Simulation summary

Al-doped 3C-SiC (F-43m, 7.6×10²⁰ cm⁻³, 1.56% of C sites substituted), periodically doped with neutral impurities, r2SCAN cell parameters from before doping, excluding SOC / r2SCAN meta-GGA (remark: not checked against measurements) / VBM shift upon doping, with host-core alignment: -0.113 eV / retained spectral weight at the valence band maximum (VBM): 85 % / percentage contribution of aluminum to the valence band maximum (VBM): 0.5 % / E_v(minority spin) − E_v(majority spin): 0.010 eV / energy shift of the bottom of the conduction band on doping, with the cores of the host atoms lined up: 0.012 eV / spectral weight retained by the conduction band edge: 98 %
Ge (Fd-3m) with N on 1.85% of the Ge sites (8.1×10²⁰ cm⁻³), periodic array of neutral dopants, at the undoped r2SCAN lattice, no spin-orbit coupling, conduction band edge taken at L / r2SCAN meta-GGA (remark: not checked against measurements; its carriers are neither clearly free nor bound) / VBM shift upon doping, with host-core alignment: -0.069 eV / retained spectral weight at the valence band maximum (VBM): 92 % / percentage contribution of nitrogen to the valence band maximum (VBM): 1.8 %
InAs (F-43m) with Cd on 3.7% of the In sites (6.6×10²⁰ cm⁻³), periodic array of neutral dopants, at the undoped r2SCAN+rVV10 lattice, no spin-orbit coupling / LAK on r2SCAN geometries (remark: not checked against measurements) / VBM shift upon doping, with host-core alignment: 0.092 eV / retained spectral weight at the valence band maximum (VBM): 95 % / percentage contribution of cadmium to the valence band maximum (VBM): 2.9 % / energy shift of the bottom of the conduction band on doping, with the cores of the host atoms lined up: 0.069 eV / spectral weight retained by the conduction band edge: 99 % / atom-projected weight of Cd at the conduction band edge E_C: 1.0 %
Be-doped InP (F-43m, 3.1×10²⁰ cm⁻³, 1.56% of In sites substituted), periodically repeated neutral impurity, at the pure host's r2SCAN+rVV10 lattice constants, SOC not included / TASK on r2SCAN geometries (remark: not checked against measurements) / VBM shift upon doping, with host-core alignment: 0.024 eV / retained spectral weight at the valence band maximum (VBM): 99 % / percentage contribution of beryllium to the valence band maximum (VBM): 0.2 % / energy shift of the bottom of the conduction band on doping, with the cores of the host atoms lined up: 0.021 eV / spectral weight retained by the conduction band edge: 100 % / atom-projected weight of Be at the conduction band edge E_C: 0.3 %
As-doped 3C-SiC (F-43m, 4.5×10²⁰ cm⁻³, 0.926% of C sites substituted), periodically doped with neutral impurities, r2SCAN cell parameters from before doping, excluding SOC / r2SCAN meta-GGA (remark: not checked against measurements) / VBM shift upon doping, with host-core alignment: 0.006 eV / retained spectral weight at the valence band maximum (VBM): 97 % / percentage contribution of arsenic to the valence band maximum (VBM): 1.9 % / energy shift of the bottom of the conduction band on doping, with the cores of the host atoms lined up: -0.041 eV / spectral weight retained by the conduction band edge: 99 % / atom-projected weight of As at the conduction band edge E_C: 0.9 %
Si (Fd-3m) with N on 1.85% of the Si sites (9.2×10²⁰ cm⁻³), periodic array of neutral dopants, at the undoped r2SCAN lattice, site symmetry 3m, no spin-orbit coupling / LAK on r2SCAN geometries (remark: not checked against measurements; another form is close in energy, and other methods may prefer it) / VBM shift upon doping, with host-core alignment: -0.022 eV / retained spectral weight at the valence band maximum (VBM): 89 % / percentage contribution of nitrogen to the valence band maximum (VBM): 2.0 % / E_v(minority spin) − E_v(majority spin): -0.001 eV / energy shift of the bottom of the conduction band on doping, with the cores of the host atoms lined up: -0.008 eV / spectral weight retained by the conduction band edge: 64 %
silicon-doped germanium (Fd-3m) with a substitutional dopant concentration of 8.1×10²⁰ cm⁻³ (1.85 at.%), neutral dopants arranged periodically, fixed undoped r2SCAN cell, without spin-orbit interaction, E_c evaluated at L / TASK on r2SCAN geometries (remark: not checked against measurements) / VBM shift upon doping, with host-core alignment: -0.012 eV / retained spectral weight at the valence band maximum (VBM): 100 % / percentage contribution of silicon to the valence band maximum (VBM): 1.1 % / energy shift of the bottom of the conduction band on doping, with the cores of the host atoms lined up: 0.005 eV / spectral weight retained by the conduction band edge: 100 % / atom-projected weight of Si at the conduction band edge E_C: 1.4 %
Si-doped InAs (F-43m, 5.6×10²⁰ cm⁻³, 3.12% of In sites substituted), periodically repeated neutral impurity, at the pure host's r2SCAN+rVV10 lattice constants, SOC not included / r2SCAN meta-GGA (remark: not checked against measurements) / VBM shift upon doping, with host-core alignment: -0.057 eV / retained spectral weight at the valence band maximum (VBM): 97 % / percentage contribution of silicon to the valence band maximum (VBM): 0.3 % / energy shift of the bottom of the conduction band on doping, with the cores of the host atoms lined up: -0.120 eV / spectral weight retained by the conduction band edge: 95 % / atom-projected weight of Si at the conduction band edge E_C: 2.1 %
P-doped 2H-MoS₂ (P63/mmc, 6.25% of S sites substituted, 2.3×10²¹ cm⁻³), ordered uncharged dopants in a bulk layered crystal, r2SCAN+rVV10-optimized lattice of the undoped material, spin-orbit effects ignored / r2SCAN on r2SCAN+rVV10 geometries (remark: not checked against measurements) / VBM shift upon doping, with host-core alignment: 0.302 eV / retained spectral weight at the valence band maximum (VBM): 82 % / percentage contribution of phosphorus to the valence band maximum (VBM): 12 % / energy shift of the bottom of the conduction band on doping, with the cores of the host atoms lined up: 0.052 eV / spectral weight retained by the conduction band edge: 92 % / atom-projected weight of P at the conduction band edge E_C: 0.6 %
SiGe (F-43m) with Sn on 3.7% of the Si sites (8.7×10²⁰ cm⁻³), ordered alloy, periodic array of neutral dopants, at the undoped r2SCAN lattice, no spin-orbit coupling / r2SCAN meta-GGA (remark: not checked against measurements) / VBM shift upon doping, with host-core alignment: 0.052 eV / retained spectral weight at the valence band maximum (VBM): 97 % / percentage contribution of tin to the valence band maximum (VBM): 4.8 % / energy shift of the bottom of the conduction band on doping, with the cores of the host atoms lined up: 0.003 eV / spectral weight retained by the conduction band edge: 99 % / atom-projected weight of Sn at the conduction band edge E_C: 2.0 %
Si (Fd-3m) with Sb on 0.781% of the Si sites (3.9×10²⁰ cm⁻³), periodic array of neutral dopants, at the undoped r2SCAN lattice, no spin-orbit coupling / TASK on r2SCAN geometries (remark: not checked against measurements) / VBM shift upon doping, with host-core alignment: -0.022 eV / retained spectral weight at the valence band maximum (VBM): 100 % / percentage contribution of antimony to the valence band maximum (VBM): 1.4 % / energy shift of the bottom of the conduction band on doping, with the cores of the host atoms lined up: -0.042 eV / spectral weight retained by the conduction band edge: 98 % / atom-projected weight of Sb at the conduction band edge E_C: 2.9 %
W-site-doped 2H-WS₂ (P63/mmc) with an atomic ratio Nb/(W + Nb) of 3.12% (5.7×10²⁰ cm⁻³), ordered uncharged dopants in a bulk layered crystal, r2SCAN+rVV10-optimized lattice of the undoped material, spin-orbit effects ignored / TASK on r2SCAN+rVV10 geometries (remark: not checked against measurements) / VBM shift upon doping, with host-core alignment: 0.070 eV / retained spectral weight at the valence band maximum (VBM): 97 % / percentage contribution of niobium to the valence band maximum (VBM): 3.1 % / energy shift of the bottom of the conduction band on doping, with the cores of the host atoms lined up: 0.025 eV / spectral weight retained by the conduction band edge: 97 % / atom-projected weight of Nb at the conduction band edge E_C: 0.6 %
InAs (F-43m) with Te on 6.25% of the As sites (1.1×10²¹ cm⁻³), periodic array of neutral dopants, at the undoped r2SCAN+rVV10 lattice, no spin-orbit coupling / LAK on r2SCAN geometries (remark: not checked against measurements) / VBM shift upon doping, with host-core alignment: -0.095 eV / retained spectral weight at the valence band maximum (VBM): 99 % / percentage contribution of tellurium to the valence band maximum (VBM): 4.9 % / energy shift of the bottom of the conduction band on doping, with the cores of the host atoms lined up: -0.037 eV / spectral weight retained by the conduction band edge: 99 % / atom-projected weight of Te at the conduction band edge E_C: 2.1 %
crystalline InGaZnO₄ (R3m) containing 7.7×10²⁰ cm⁻³ of substitutional Be on 6.25% of the Zn positions, non-SOC calculation, crystal with distinct Ga and Zn layers, ordered array of charge-neutral dopants, undoped lattice constants from r2SCAN / LAK on r2SCAN geometries (remark: not checked against measurements) / VBM shift upon doping, with host-core alignment: -0.033 eV / retained spectral weight at the valence band maximum (VBM): 88 % / percentage contribution of beryllium to the valence band maximum (VBM): 0.1 % / energy shift of the bottom of the conduction band on doping, with the cores of the host atoms lined up: 0.005 eV / spectral weight retained by the conduction band edge: 100 % / atom-projected weight of Be at the conduction band edge E_C: 0.3 %
GaAs (F-43m) with N on 3.12% of the As sites (6.9×10²⁰ cm⁻³), periodic array of neutral dopants, at the undoped r2SCAN lattice, no spin-orbit coupling / LAK on r2SCAN geometries (remark: not checked against measurements) / VBM shift upon doping, with host-core alignment: -0.032 eV / retained spectral weight at the valence band maximum (VBM): 95 % / percentage contribution of nitrogen to the valence band maximum (VBM): 1.3 %
4H-SiC (P63mc) doped with tin to 1.3×10²¹ cm⁻³ (2.78% of the silicon sites), periodic supercell, dopant charge state q = 0, h site next to 4 C, undoped r2SCAN cell parameters, site point group 3m, SOC not included / TASK on r2SCAN geometries (remark: not checked against measurements; another form is close in energy, and other methods may prefer it) / VBM shift upon doping, with host-core alignment: 0.032 eV / retained spectral weight at the valence band maximum (VBM): 92 % / percentage contribution of tin to the valence band maximum (VBM): 3.4 % / energy shift of the bottom of the conduction band on doping, with the cores of the host atoms lined up: 0.018 eV / spectral weight retained by the conduction band edge: 98 % / atom-projected weight of Sn at the conduction band edge E_C: 2.4 %
Ia-3 In₂O₃ with 9.5×10²⁰ Ta atoms/cm³ occupying 3.12% of the In positions, periodically repeated neutral dopants, site with 6 O neighbors and point symmetry 2, r2SCAN lattice constants of the pristine host, no SOC / r2SCAN meta-GGA (remark: not checked against measurements; another form is close in energy, and other methods may prefer it) / VBM shift upon doping, with host-core alignment: -0.079 eV / retained spectral weight at the valence band maximum (VBM): 89 % / percentage contribution of tantalum to the valence band maximum (VBM): 0.0 % / energy shift of the bottom of the conduction band on doping, with the cores of the host atoms lined up: -0.021 eV / spectral weight retained by the conduction band edge: 99 % / atom-projected weight of Ta at the conduction band edge E_C: 0.7 %
SiGe (F-43m) with a substitutional antimony concentration of 1.5×10²¹ cm⁻³ (6.25% of the germanium sublattice), ordered alloy supercell, periodic charge-neutral doping, pristine r2SCAN lattice constants, SOC not included / LAK on r2SCAN geometries (remark: not checked against measurements) / VBM shift upon doping, with host-core alignment: -0.086 eV / retained spectral weight at the valence band maximum (VBM): 100 % / percentage contribution of antimony to the valence band maximum (VBM): 4.8 % / energy shift of the bottom of the conduction band on doping, with the cores of the host atoms lined up: -0.108 eV / spectral weight retained by the conduction band edge: 97 % / atom-projected weight of Sb at the conduction band edge E_C: 8.2 %
R3m-phase InGaZnO₄ doped on the Ga site at Nb/(Nb + Ga) = 25 at.% (3.1×10²¹ Nb atoms/cm³), gallium and zinc occupying different crystal layers, neutral dopant superlattice, r2SCAN cell parameters of the undoped host, site symmetry m (C_s), SOC excluded / TASK on r2SCAN geometries (remark: not checked against measurements; another form is close in energy, and other methods may prefer it; its carriers are neither clearly free nor bound) / VBM shift upon doping, with host-core alignment: -0.096 eV / retained spectral weight at the valence band maximum (VBM): 96 % / percentage contribution of niobium to the valence band maximum (VBM): 0.8 % / E_v(minority spin) − E_v(majority spin): 0.028 eV / energy shift of the bottom of the conduction band on doping, with the cores of the host atoms lined up: 0.020 eV / spectral weight retained by the conduction band edge: 87 %
Si-doped GaAs (F-43m, 6.9×10²⁰ cm⁻³, 3.12% of Ga sites substituted), periodically doped with neutral impurities, r2SCAN cell parameters from before doping, excluding SOC / TASK on r2SCAN geometries (remark: not checked against measurements) / VBM shift upon doping, with host-core alignment: -0.057 eV / retained spectral weight at the valence band maximum (VBM): 99 % / percentage contribution of silicon to the valence band maximum (VBM): 0.3 % / energy shift of the bottom of the conduction band on doping, with the cores of the host atoms lined up: -0.123 eV / spectral weight retained by the conduction band edge: 88 % / atom-projected weight of Si at the conduction band edge E_C: 4.3 %
GaN (P63mc) with Mg on 6.25% of the Ga sites (2.7×10²¹ cm⁻³), periodic array of neutral dopants, at the undoped r2SCAN lattice, no spin-orbit coupling / TASK on r2SCAN geometries (remark: not checked against measurements) / VBM shift upon doping, with host-core alignment: 0.100 eV / retained spectral weight at the valence band maximum (VBM): 81 % / percentage contribution of magnesium to the valence band maximum (VBM): 1.0 % / E_v(minority spin) − E_v(majority spin): 0.155 eV / energy shift of the bottom of the conduction band on doping, with the cores of the host atoms lined up: 0.194 eV / spectral weight retained by the conduction band edge: 97 %
boron-doped germanium (Fd-3m) with a substitutional dopant concentration of 6.8×10²⁰ cm⁻³ (1.56 at.%), neutral dopants arranged periodically, fixed undoped r2SCAN cell, without spin-orbit interaction, E_c evaluated at L / TASK on r2SCAN geometries (remark: not checked against measurements) / VBM shift upon doping, with host-core alignment: 0.058 eV / retained spectral weight at the valence band maximum (VBM): 99 % / percentage contribution of boron to the valence band maximum (VBM): 1.2 % / energy shift of the bottom of the conduction band on doping, with the cores of the host atoms lined up: 0.020 eV / spectral weight retained by the conduction band edge: 98 % / atom-projected weight of B at the conduction band edge E_C: 0.6 %
GaN (P63mc) with Sn on 2.08% of the Ga sites (9.2×10²⁰ cm⁻³), periodic array of neutral dopants, at the undoped r2SCAN lattice, no spin-orbit coupling / r2SCAN meta-GGA (remark: not checked against measurements) / VBM shift upon doping, with host-core alignment: -0.035 eV / retained spectral weight at the valence band maximum (VBM): 99 % / percentage contribution of tin to the valence band maximum (VBM): 0.2 % / energy shift of the bottom of the conduction band on doping, with the cores of the host atoms lined up: -0.131 eV / spectral weight retained by the conduction band edge: 98 % / atom-projected weight of Sn at the conduction band edge E_C: 2.8 %
InP (F-43m) with Se on 1.56% of the P sites (3.1×10²⁰ cm⁻³), periodic array of neutral dopants, at the undoped r2SCAN+rVV10 lattice, no spin-orbit coupling / TASK on r2SCAN geometries (remark: not checked against measurements) / VBM shift upon doping, with host-core alignment: -0.028 eV / retained spectral weight at the valence band maximum (VBM): 99 % / percentage contribution of selenium to the valence band maximum (VBM): 0.6 % / energy shift of the bottom of the conduction band on doping, with the cores of the host atoms lined up: -0.059 eV / spectral weight retained by the conduction band edge: 97 % / atom-projected weight of Se at the conduction band edge E_C: 1.2 %
4H-SiC (P63mc) with Sb on 2.08% of the C sites (1.0×10²¹ cm⁻³), periodic array of neutral dopants, site beside 4 Si (hexagonal), at the undoped r2SCAN lattice, site symmetry 3m, no spin-orbit coupling / LAK on r2SCAN geometries (remark: not checked against measurements; another form is close in energy, and other methods may prefer it) / VBM shift upon doping, with host-core alignment: 0.289 eV / retained spectral weight at the valence band maximum (VBM): 59 % / percentage contribution of antimony to the valence band maximum (VBM): 22 %
aluminum-doped germanium (Fd-3m) with a substitutional dopant concentration of 3.4×10²⁰ cm⁻³ (0.781 at.%), neutral dopants arranged periodically, fixed undoped r2SCAN cell, without spin-orbit interaction, E_c evaluated at L / TASK on r2SCAN geometries (remark: not checked against measurements) / VBM shift upon doping, with host-core alignment: 0.045 eV / retained spectral weight at the valence band maximum (VBM): 98 % / percentage contribution of aluminum to the valence band maximum (VBM): 0.7 % / energy shift of the bottom of the conduction band on doping, with the cores of the host atoms lined up: 0.031 eV / spectral weight retained by the conduction band edge: 98 % / atom-projected weight of Al at the conduction band edge E_C: 0.2 %
SiGe (F-43m) with a substitutional tin concentration of 1.5×10²¹ cm⁻³ (6.25% of the silicon sublattice), ordered alloy supercell, periodic charge-neutral doping, pristine r2SCAN lattice constants, SOC not included / LAK on r2SCAN geometries (remark: not checked against measurements) / VBM shift upon doping, with host-core alignment: 0.074 eV / retained spectral weight at the valence band maximum (VBM): 96 % / percentage contribution of tin to the valence band maximum (VBM): 6.7 % / energy shift of the bottom of the conduction band on doping, with the cores of the host atoms lined up: 0.004 eV / spectral weight retained by the conduction band edge: 98 % / atom-projected weight of Sn at the conduction band edge E_C: 4.1 %
P-4m2 Si₃Ge with 7.5×10²⁰ Sn atoms/cm³ occupying 6.25% of the Ge positions, ordered alloy supercell, periodic charge-neutral doping, pristine r2SCAN lattice constants, SOC not included / LAK on r2SCAN geometries (remark: not checked against measurements) / VBM shift upon doping, with host-core alignment: 0.028 eV / retained spectral weight at the valence band maximum (VBM): 99 % / percentage contribution of tin to the valence band maximum (VBM): 3.7 % / energy shift of the bottom of the conduction band on doping, with the cores of the host atoms lined up: -0.004 eV / spectral weight retained by the conduction band edge: 99 % / atom-projected weight of Sn at the conduction band edge E_C: 3.1 %
Si3Ge (P-4m2) with Sb on 4.17% of the Si sites (1.5×10²¹ cm⁻³), ordered alloy, periodic array of neutral dopants, site beside 2 Si and 2 Ge, at the undoped r2SCAN lattice, site symmetry mm2, no spin-orbit coupling / HSE06 on r2SCAN geometries (remark: not checked against measurements; another form is close in energy, and other methods may prefer it) / VBM shift upon doping, with host-core alignment: -0.074 eV / retained spectral weight at the valence band maximum (VBM): 98 % / percentage contribution of antimony to the valence band maximum (VBM): 6.1 % / energy shift of the bottom of the conduction band on doping, with the cores of the host atoms lined up: -0.143 eV / spectral weight retained by the conduction band edge: 98 % / atom-projected weight of Sb at the conduction band edge E_C: 5.2 %
4H-SiC (P63mc) doped with bismuth to 1.0×10²¹ cm⁻³ (2.08% of the silicon sites), ordered array of neutral impurities on quasi-cubic (k) sites, 4 nearest-neighbor C, pure host's r2SCAN lattice, local symmetry 3m, spin-orbit coupling neglected / TASK on r2SCAN geometries (remark: not checked against measurements; another form is close in energy, and other methods may prefer it) / VBM shift upon doping, with host-core alignment: -0.019 eV / retained spectral weight at the valence band maximum (VBM): 96 % / percentage contribution of bismuth to the valence band maximum (VBM): 0.8 % / E_v(minority spin) − E_v(majority spin): 0.007 eV / energy shift of the bottom of the conduction band on doping, with the cores of the host atoms lined up: -0.098 eV / spectral weight retained by the conduction band edge: 95 %
R3m-phase InGaZnO₄ doped on the O site at F/(F + O) = 2.78 at.% (1.4×10²¹ F atoms/cm³), crystal with Ga and Zn in separate layers, periodic array of neutral dopants, site beside 1 Ga and 3 Zn, at the undoped r2SCAN lattice, site symmetry m, no spin-orbit coupling / TASK on r2SCAN geometries (remark: not checked against measurements; another form is close in energy, and other methods may prefer it) / VBM shift upon doping, with host-core alignment: -0.116 eV / retained spectral weight at the valence band maximum (VBM): 86 % / percentage contribution of fluorine to the valence band maximum (VBM): 0.3 % / energy shift of the bottom of the conduction band on doping, with the cores of the host atoms lined up: -0.118 eV / spectral weight retained by the conduction band edge: 99 % / atom-projected weight of F at the conduction band edge E_C: 0.4 %
Bi-doped SiGe (F-43m, 3.7×10²⁰ cm⁻³, 1.56% of Ge sites substituted), ordered alloy supercell, periodic charge-neutral doping, pristine r2SCAN lattice constants, SOC not included / r2SCAN meta-GGA (remark: not checked against measurements) / VBM shift upon doping, with host-core alignment: -0.015 eV / retained spectral weight at the valence band maximum (VBM): 100 % / percentage contribution of bismuth to the valence band maximum (VBM): 1.1 % / energy shift of the bottom of the conduction band on doping, with the cores of the host atoms lined up: -0.043 eV / spectral weight retained by the conduction band edge: 95 % / atom-projected weight of Bi at the conduction band edge E_C: 3.3 %